When the reaction PH3(g) → PH2* + H* (dissociative adsorption) at the two atoms of one dimer (bare Si and bare Si) on clean Si0.5Ge0.5(001)-2×1 (2.46 nm² cell) is calculated with transition-state theory on r²SCAN+rVV10 (remark: this method missed its lab check on barriers; one random arrangement of the alloy), the decadic logarithm of the rate per available site in 1/s, from the gas phase over the barrier, at 1 Torr and 800 °C is 4.6, the decadic logarithm of the rate per available site in 1/s, from the gas phase over the barrier, at 1 Torr and 1000 °C is 4.4, the lg(k/s⁻¹), adsorbed state → TS, at 400 °C is 6.7, the lg(k/s⁻¹), adsorbed state → TS, at 600 °C is 8.0, the lg(k/s⁻¹), adsorbed state → TS, at 800 °C is 8.9 and the lg(k/s⁻¹), adsorbed state → TS, at 1000 °C is 9.4.

We ran transition-state theory on RPBE//r²SCAN+rVV10 on the ligand transfer F* + BCl3 → Cl* + BFCl2, which hands Cl to a top In atom (originally bonded to 6 F) on (01-12) facet of InF3 (1.17 nm² slab cell) (remark: r2SCAN+rVV10 missed its lab check on barriers; a lower path may exist; the saddle may be that of another motion) and found that its log10 of the rate in s⁻¹ at which a free site reacts over the barrier with the gas at 1 Torr, 150 °C is -3.4, its log10 of the rate in s⁻¹ at which a free site reacts over the barrier with the gas at 1 Torr, 250 °C is -2.5 and its log10 of the rate in s⁻¹ at which a free site reacts over the barrier with the gas at 1 Torr, 350 °C is -1.8.